First-principles data

Within DFT-r2SCAN, a vacancy–H defect pair (v_Hf–H_i) in ordered Hf0.5Zr0.5O2 [Pc, no. 7] (defect with net charge -3 in the polar orthorhombic polymorph, (001) planes occupied alternately by hafnium and zirconium) is found to have a Bader charge of Zr (one atom 3.3 Å from the defect's centre) of 2.66 e, a Bader charge of O (one atom 3.3 Å from the defect's centre) of -1.32 e, a Bader charge of Hf (one atom 3.3 Å from the defect's centre) of 2.65 e, a Bader charge of O (one atom 3.4 Å from the defect's centre) of -1.33 e, a Bader charge of Zr (one atom 3.4 Å from the defect's centre) of 2.66 e and a Bader charge of Zr (one atom 3.5 Å from the defect's centre) of 2.63 e.
Within r2SCAN+rVV10 on r2SCAN geometries, (111) cleavage with Se replacing Al atoms at the fracture plane in Al [Fm-3m, no. 225] (Se coverage 3.63 atoms nm⁻² or 1 per 4 primitive 1×1 cells, no net cell charge, cleavage through a 2.30 Å interlayer gap) (remark: not checked against measurements) is found to have a change in the rigid work of separation per Se atom (from the pure crystal's) of -1.11 eV, a peak traction (in rigid separation, estimated at r2SCAN's peak opening) of 8.71 GPa and a relative change in the peak traction (from the pure crystal's, estimated at r2SCAN's peak opening) of -37.8 %.
vapor-phase NH3 addition to RuO4 producing RuO2(NH2O)(OH) was studied in CCSD(T)//ωB97X-D3(BJ) (remark: not checked against measurements), where its reaction enthalpy at 298 K equals 14.1 kJ/mol.
Within r2SCAN-D4//ωB97X-D3(BJ), the gas-phase dissociative ionization e⁻ + Si(OH)2(OEt) → Si(OH)(OEt) + OH⁺ + 2 e⁻ (remark: not checked against measurements) is found to have a thermochemical threshold energy at 0 K of 16.57 eV.
Within ωB97X-D3(BJ), gaseous Si(NMe2)2(OMe)⁻ (singlet, anion of: bis(dimethylamido)(methoxo)silicon) is found to have a Si-N distance (center to ligand) of 1.813 Å, a Si-O distance of 1.759 Å, a N-Si-N angle of 103 degrees, a smallest N-Si-O angle of 96 degrees and a largest N-Si-O angle of 97 degrees.
Within RPBE//r2SCAN+rVV10, the reaction Zn* + 2 F* + 2 SiH4(g) → Zn vacancy + ZnH2(g) + 2 SiH3F(g) at a top Zn atom (originally bonded to 5 F) on (110)-oriented ZnF2 surface (simulation cell with a 1.65 nm² cross-section parallel to the surface) (remark: r2SCAN+rVV10 missed its lab check on which materials etch) is found to have an overall reaction energy per atom removed of 0.75 eV.
Within r2SCAN on r2SCAN+rVV10 geometries, the 3-cation-layer free-standing (0001) slab of hexagonal wurtzite AlN (P63mc) (2×2 supercell, 3 F⁻ adsorbed on the positive surface and as many H⁺ on the negative surface per 33 Å² cell) (remark: not checked against measurements) is found to have a surface energy (mean of both faces, relative to the crystal and free HF at 0 K) of -0.13 J/m² and an energy relative to the bulk wurtzite (P63mc) phase and free HF at 0 K of -45.9 meV per cation.
interstitial H in amorphous Ga-Zn oxide (Ga:Zn = 2:1) (168-atom sample no. 3) was studied in HSE06 (relaxed in HSE06) (remark: a learned potential made the glass; the activation energy is too high, to judge by measurements), where its long-range migration barrier from the deepest site (charge +1) equals 1.43 eV.